Calculated properties

Crystal  Space group  Functional  Result
Zn2Be2SeS3  C2  r2SCAN meta-GGA  static permittivity 8.2
PtRh2Zn  Cmmm  RPA@r2SCAN  energy of formation -0.23 eV per atom
SnGeS4  P-42c  r2SCAN meta-GGA  computed smallest direct gap 1.666 eV
In2SiGeO7  Imma  MACE-MPA-0 (machine-learned potential)  energy of formation -2.03 eV per atom